DFT results

crystal	space group	method	mean energy of the F centre's absorption band by TDDFT [eV]	photon energy of the lowest part of the F centre's band by TDDFT [eV]	splitting of the F centre's band by TDDFT [eV]
LiNaO	P4/nmm	TDDFT on the F centre (PBE0, in an embedded cluster)	4.24	3.99	0.37
fluorite-type MgF₂	-	TDDFT on the F centre (PBE0, in an embedded cluster)	4.37	4.37	0.00
RbI	Cmcm	TDDFT on the F centre (PBE0, in an embedded cluster)	1.93	1.84	0.16
cubic SrF2	Fm-3m	TDDFT on the F centre (PBE0, in an embedded cluster)	2.82	2.82	0.00